r²SCAN+rVV10 gives initially clean bixbyite In2O3(111) after adsorption of 1.7 HBr/nm² (periodic surface cell, 1.78 nm² in area) (remark: from a provisional projection) an average ICOHP of the Br-In bonds for added Br coordinated to 2 In of -2.61 eV and a mean bromine–indium bond order (ICOBI) for added bromine bound to 2 In of 0.40.